First-principles data

Formula	Symmetry	Case	Method	Remark	Result
β-Si3N4(0001) surface with 6.0 NH2 and 6.0 NH groups per nm²	-	Cl atom (in Cl3Zr; bonded to Zr; accepting an H bond from N; one of 2 alike) of the adsorbed product of the step N-H* + ZrCl4 → N-ZrCl3* + HCl, adsorbate coverage of 0.67 per nm²	r2SCAN on r2SCAN+rVV10 geometries	the product may have lower forms	ground-state partial charge on Cl from Bader analysis -0.71 e; final-state partial charge on Cl from Bader analysis, including the charge of the core hole 0.03 e; Bader electrons gained by the adsorbate upon core-hole creation (overestimates the charge transfer) 0.25; spread of initial-state Cl 2p3/2 binding-energy shifts over like sites (maximum minus minimum) 0.20 eV
NiAl(110) (clean surface)	-	Cl atom (bonded to Ta) of intact adsorbed TaCl5, adsorbate coverage of 1.08 per nm²	r2SCAN on r2SCAN+rVV10 geometries	-	ground-state partial charge on Cl from Bader analysis -0.54 e
hydroxylated α-cristobalite SiO2(101) (single silanols, 4.9 OH/nm²)	-	Cl atom (in Cl3GaHHfO2; bonded to Hf; one of 3 alike) of the adsorbed product of the step Ga-O-H* + HfCl4 → Ga-O-HfCl3* + HCl (earlier: GaMe3 binds at O-H and loses Me as CH4, then H2O replaces the grafted group's Me with OH, releasing CH4 (twice)), adsorbate coverage of 0.61 per nm²	r2SCAN on r2SCAN+rVV10 geometries	the product may have lower forms	ground-state partial charge on Cl from Bader analysis -0.65 e; final-state partial charge on Cl from Bader analysis, including the charge of the core hole 0.08 e; Bader electrons gained by the adsorbate upon core-hole creation (overestimates the charge transfer) 0.08; spread of initial-state Cl 2p3/2 binding-energy shifts over like sites (maximum minus minimum) 0.32 eV
amorphous Al2O3 with 7.2 OH per nm²	-	Cl atom (bonded to Ti; one of 4 alike) of intact adsorbed TiCl4, coverage 0.90 per nm²	r2SCAN on r2SCAN+rVV10 geometries	one small patch, and a learned potential made the glass; the surface is metastable, as it has a lower form	ground-state partial charge on Cl from Bader analysis -0.61 e; final-state partial charge on Cl from Bader analysis, including the charge of the core hole 0.04 e; Bader electrons gained by the adsorbate upon core-hole creation (overestimates the charge transfer) 0.14; spread of initial-state Cl 2p3/2 binding-energy shifts over like sites (maximum minus minimum) 0.14 eV
bare rutile TiO2(110)	-	Cl atom (bonded to Ti of the surface) of the adsorbed product of the step MoO2Cl2 → MoO2Cl* + Cl*, coverage 0.87 per nm²	r2SCAN on r2SCAN+rVV10 geometries	the product may have lower forms	ground-state partial charge on Cl from Bader analysis -0.50 e; final-state partial charge on Cl from Bader analysis, including the charge of the core hole 0.11 e; Bader electrons gained by the adsorbate upon core-hole creation (overestimates the charge transfer) 0.32
adsorbate-free Ru(0001)	-	Cl atom (bonded to Si, and to Ru of the surface) of intact adsorbed SiCl2, adsorbate coverage of 0.99 per nm²	r2SCAN on r2SCAN+rVV10 geometries	at best metastable, as a reacted form is lower	ground-state partial charge on Cl from Bader analysis -0.66 e; final-state partial charge on Cl from Bader analysis, including the charge of the core hole -0.08 e; Bader electrons gained by the adsorbate upon core-hole creation (overestimates the charge transfer) 0.72
CoSi2(111) (bare, Si-Co-Si termination)	-	Cl atom (bonded to Si and Co of the surface) of reacted InCl3 (split into Cl2In (on Co and Si) and Cl (on Co and Si)), adsorbate coverage of 0.91 per nm²	r2SCAN on r2SCAN+rVV10 geometries	other products may be lower	ground-state partial charge on Cl from Bader analysis -0.67 e; final-state partial charge on Cl from Bader analysis, including the charge of the core hole -0.09 e; Bader electrons gained by the adsorbate upon core-hole creation (overestimates the charge transfer) 0.48
clean NiSi(010) surface (indexed in Pnma with b as the shortest axis)	-	Cl atom (in Cl2HSi; bonded to Si, and to Ni of the surface) of reacted SiHCl3 (split into Cl2HSi (on Ni and Si) and Cl (on Si)), adsorbate coverage of 0.89 per nm²	r2SCAN on r2SCAN+rVV10 geometries	the thin slab distorts; the surface is metastable, as it has a lower form; other products may be lower	ground-state partial charge on Cl from Bader analysis -0.71 e; final-state partial charge on Cl from Bader analysis, including the charge of the core hole -0.07 e; Bader electrons gained by the adsorbate upon core-hole creation (overestimates the charge transfer) 0.58
Mo3Al	Pm-3n	Cl trapped at a vacancy of Mo, Cl next to 3 Al and 6 Mo	DFT-r2SCAN	-	Bader charge on Cl -0.98 e; Cl Bader volume 16.1 Å^3
adsorbate-free Mo(110)	-	Cl atom (bonded to Al) of intact adsorbed AlCl3, adsorbate coverage of 0.89 per nm²	r2SCAN on r2SCAN+rVV10 geometries	at best metastable, as a reacted form is lower; a charge-transfer final state, so the main line may lie higher	final-state partial charge on Cl from Bader analysis, including the charge of the core hole -0.05 e; Bader electrons gained by the adsorbate upon core-hole creation (overestimates the charge transfer) 0.76
gaseous tantalum pentachloride (TaCl5)	-	Cl atom (bonded to Ta; Cl-Ta 2.32 Å; one of 2 alike), isolated gas-phase molecule	r2SCAN on r2SCAN+rVV10 geometries	-	ground-state partial charge on Cl from Bader analysis -0.52 e; final-state partial charge on Cl from Bader analysis, including the charge of the core hole 0.10 e
0.25 ML O(fcc)/Ir(111)-(2×2)	-	Cl atom (bonded to Ta; Cl-Ta 2.34 Å) of intact adsorbed TaCl5, adsorbate coverage of 0.98 per nm²	r2SCAN on r2SCAN+rVV10 geometries	at best metastable, as a reacted form is lower; a bond of the surface opens	ground-state partial charge on Cl from Bader analysis -0.55 e; final-state partial charge on Cl from Bader analysis, including the charge of the core hole 0.05 e; Bader electrons gained by the adsorbate upon core-hole creation (overestimates the charge transfer) 0.69
clean amorphous InGaZnO4 surface	-	Cl atom (bonded to Zr) of intact adsorbed ZrCl4, adsorbate coverage of 0.86 per nm²	r2SCAN on r2SCAN+rVV10 geometries	one small patch, and a learned potential made the glass	ground-state partial charge on Cl from Bader analysis -0.59 e; final-state partial charge on Cl from Bader analysis, including the charge of the core hole 0.10 e; Bader electrons gained by the adsorbate upon core-hole creation (overestimates the charge transfer) 0.26
InP(110) (clean surface)	-	Cl atom (bonded to P of the surface) of reacted Cl2 (split into Cl (on In) and Cl (on P)), adsorbate coverage of 0.68 per nm²	r2SCAN on r2SCAN+rVV10 geometries	other products may be lower	ground-state partial charge on Cl from Bader analysis -0.57 e; final-state partial charge on Cl from Bader analysis, including the charge of the core hole 0.05 e; Bader electrons gained by the adsorbate upon core-hole creation (overestimates the charge transfer) 0.35
bare m-HfO2(-111) surface	-	Cl atom (bonded to Ti) of intact adsorbed TiCl4, adsorbate coverage of 0.76 per nm²	r2SCAN on r2SCAN+rVV10 geometries	-	ground-state partial charge on Cl from Bader analysis -0.50 e; final-state partial charge on Cl from Bader analysis, including the charge of the core hole 0.12 e; Bader electrons gained by the adsorbate upon core-hole creation (overestimates the charge transfer) 0.25
MgO(100) (clean surface)	-	Cl atom (bonded to Hf, and to Mg of the surface; one of 4 alike) of intact adsorbed HfCl4, adsorbate coverage of 0.71 per nm²	r2SCAN on r2SCAN+rVV10 geometries	a bond of the surface opens	ground-state partial charge on Cl from Bader analysis -0.70 e; final-state partial charge on Cl from Bader analysis, including the charge of the core hole 0.03 e; Bader electrons gained by the adsorbate upon core-hole creation (overestimates the charge transfer) 0.14